Simulation summary

crystal, symmetry, system, theory, result
(010) KSnH surface, P21/m, slab thickness = 11.4 Å, HSE06, E_surf 0.42 J m⁻²
In5Ga3Se5S3, P3m1, "Sb replacing S (site 1 of 3), 1/9 substitution", SevenNet-l3i5+D3(BJ) (machine-learned potential), ΔE_sub 1.32 eV